Calculated properties

coherently strained Si0.5Ge0.5 on (001) silicon, Si vacancy (charge -1; spin moment 1 μB; 7.7 Å into the Si0.5Ge0.5 from the interface; nearest its centre are Ge at 2.0 Å, Si at 2.0 Å and Ge at 2.1 Å) in a stack by PBEsol on HSE06 geometries (remark: atoms' shifts narrowly missed their lab check; one small model of the interface) => initial-state Ge 2p XPS shift produced by the defect at a single atomic site 2.0 Å from its center -0.08 eV, initial-state Si 2p XPS shift produced by the defect at a single atomic site 2.0 Å from its center 0.28 eV, initial-state Ge 2p XPS shift produced by the defect at a single atomic site 2.1 Å from its center -0.53 eV, initial-state Si 2p XPS shift produced by the defect at a single atomic site 2.1 Å from its center -0.24 eV, initial-state Si 2p XPS shift produced by the defect at a single atomic site 3.5 Å from its center 0.13 eV, initial-state Ge 2p XPS shift produced by the defect at a single atomic site 3.5 Å from its center -0.07 eV
GeO2 on (001)-oriented Ge, interstitial H (charge +1; 1.7 Å into the amorphous GeO2 from the interface; nearest its centre are H at 0.0 Å, O at 1.0 Å and O at 1.7 Å) in a stack by PBEsol on HSE06 geometries (remark: atoms' shifts narrowly missed their lab check; one small model of the interface) => change in Ge 2p binding energy on introducing the defect (initial-state model, 2-atom average at 3.0 Å from the defect centre) 0.50 eV, initial-state Ge 2p XPS shift produced by the defect at a single atomic site 3.1 Å from its center 0.36 eV, initial-state O 1s XPS shift produced by the defect at a single atomic site 3.2 Å from its center 0.38 eV, defect-induced O 1s BE shift without final-state effects (one atom 3.3 Å from the defect center, lower signed value of the 2 site types there) 0.35 eV, defect-induced O 1s core-level binding energy shift (initial-state approximation, single atom at 3.3 Å from the defect centre, higher-valued of 2 groups there) 0.50 eV, initial-state O 1s XPS shift produced by the defect at a single atomic site 3.5 Å from its center 0.36 eV